## RbAgS (I4/mmm)
DFT (r2SCAN) results
volume: 37 Å³ per atom

## CsRb2I3 (#71)
HSEsol results
net magnetic moment: 0.0 μB per atom

## Sc2MnGe2 (#127)
DFT (PBE) results
calculated band gap: 0.0 eV

## OsVF8 (#12)
r2SCAN+U results
volume: 15 Å³ per atom

## K4W2OCl10 (#139)
r2SCAN+rVV10 results
largest atomic moment: 0.76 μB
magnetisation: 0.00 T
lead of parallel spins over the best other order: -8 meV per magnetic atom

## Rb2PdI2Br4 (I4/mmm)
DFT (PBE) results
formation energy: -0.9 eV per atom

## defect chalcopyrite ZnGa2S4 (I-4)
r2SCAN+rVV10 results
volume: 21 Å³ per atom

## TiFeAs (#62), without spin polarization
r2SCAN+rVV10 results
volume: 13 Å³ per atom

## Lu2Cr2O7 (C2/m)
r2SCAN+U results
formation energy: -2.9 eV per atom

## LiCrF3 (#65)
DFT (r2SCAN) results
volume: 9 Å³ per atom

## AlSCl (#29)
r2SCAN+rVV10 results
formation energy: -1.5 eV per atom

## AgNCl (#70)
r2SCAN+rVV10 results
density: 3.76 g/cm³
energy above competing phases: 85 meV/atom
cohesive energy: 3.47 eV/atom

## B-Nb2O5 (C2/c)
DFT (r2SCAN) results
net magnetic moment: 0.0 μB per atom

## Sr4MgRe2O12 (R-3m)
DFT (r2SCAN) results
volume: 12 Å³ per atom

## CsCuCdSe2 (#119)
r2SCAN+rVV10 results
volume: 27 Å³ per atom

## Na3MnNbO5 (#2)
r2SCAN+U results
net magnetic moment: 0.0 μB per atom

## Li2YCuAs2 (P3m1)
DFT (PBE) results
net magnetic moment: 0.0 μB per atom

## CuCo4S4 (#111)
DFT (r2SCAN) results
volume: 16 Å³ per atom

## UZrN2 (R-3m)
DFT (PBE) results
largest atomic moment: 1.22 μB
magnetisation: 0.00 T
size of the spin polarisation at Fermi level: 0.0 %
lead of parallel spins over the best other order: -3 meV per magnetic atom

## Hf2Fe2In (#127)
DFT (r2SCAN) results
volume: 18 Å³ per atom

## GdCuAs2 (#139)
DFT (r2SCAN) results
volume: 19 Å³ per atom

## ReF4 (#64)
hybrid DFT (HSE06) results
calculated least direct gap: 3.15 eV

## NaCoS2 (P-1)
DFT (r2SCAN) results
largest atomic moment: 2.19 μB
magnetisation: 0.00 T
lead of parallel spins over the best other order: -93 meV per magnetic atom

## NiMn(BO3)2 (#148)
DFT (r2SCAN) results
density: 4.54 g/cm³
energy above competing phases: 12 meV/atom
cohesive energy: 5.86 eV/atom

## NaAlS2 (#122)
r2SCANh results
calculated band gap: 5.0 eV

## SrHgO2 (P63/mmc)
DFT (r2SCAN) results
density: 6.58 g/cm³
cohesive energy: 3.84 eV/atom

## CuCl (#58)
r2SCAN+rVV10 results
formation energy: -0.6 eV per atom
expt.: CuCl (F-43m): formation enthalpy -32.5 kcal/mol (298 K)

## Li7Mn4N8 (#156)
DFT (r2SCAN) results
volume: 8 Å³ per atom

## SmRh3B2 (#191)
DFT (PBE) results
remark: 4f moments left out
net magnetic moment: 0.0 μB per atom

## Sb2Te2S (P21/m)
hybrid DFT (HSE06) results
calculated band gap: 0.9 eV

## CoHf(BO3)2 (#148)
DFT (PBE) results
volume: 10 Å³ per atom

## EuAu (Pnma)
DFT (r2SCAN) results
calculated band gap: 0.0 eV